## Hf$_{3}$Pd$_{3}$Zn$_{2}$ (P6$_{3}$/mcm), $\mathrm{In_{Zn}}$, 1 in every 8 substituted
DFT (PBEsol) results
substitution energy: -0.02 eV

## Au2AgIn2Sn (P-4m2), Zn substituting for Au, 1 in 8
OFR2 results
remark: doubtful: it includes the strain energy of another functional's geometry
substitution energy: 0.57 eV

## Mn5Si3-type Zr$_{5}$Si$_{3}$, $\mathrm{Ag_{Zr}}$ (8-fold site), 1 in every 20 substituted
MACE-MPA-0 (machine-learned potential) results
substitution energy: 1.75 eV

## Ca$_{2}$GeS$_{4}$ (Ama2), $\mathrm{Al_{Ge}}$, 1 in every 4 substituted
PET-OMat-S+D3(BJ) (machine-learned potential) results
substitution energy: -0.62 eV

## WMoS$_{2}$Te$_{2}$ (P2$_{1}$/m), $\mathrm{P_{S}}$ (next to 3 W), 1 in every 8 substituted
optPBE-vdW results
substitution energy: 1.43 eV

## Ta$_{7}$VC$_{8}$ (P$\bar{1}$), $\mathrm{N_{C}}$ (site 4 of 4), 1 in every 16 substituted
hybrid DFT (HSE06) results
substitution energy: -1.01 eV

## CaIrAl$_{4}$Si$_{2}$ (P4/mmm), $\mathrm{In_{Si}}$, 1 in every 8 substituted
DFT (r2SCAN) results
substitution energy: 0.65 eV

## TaPtCuZn (F$\bar{4}$3m), $\mathrm{Mn_{Pt}}$, 1 in every 8 substituted
hybrid DFT (HSE06) results
substitution energy: 3.98 eV

## Mo10Si5P (I422), Sb substituting for Si (next to 8 Mo and 2 P), 1 in 15
PET-MAD-S 1.6 (machine-learned potential) results
substitution energy: 3.07 eV

## 3R-LaCuO$_{2}$, $\mathrm{Nb_{Cu}}$, 1 in every 8 substituted
DFT (r2SCAN) results
remark: doubtful: two programs disagree under PBEsol
substitution energy: 1.28 eV

## K3BAs2 (C2/c), Te substituting for As, 1 in 8
r2SCAN+D3(BJ)-ATM results
remark: doubtful: it includes the strain energy of another functional's geometry
substitution energy: 0.56 eV

## Ba$_{3}$Hf$_{2}$O$_{7}$ (I4/mmm), $\mathrm{Y_{Ba}}$ (9-fold site), 1 in every 6 substituted
hybrid DFT (HSE06) results
remark: doubtful: it includes the strain energy of another functional's geometry
substitution energy: 0.99 eV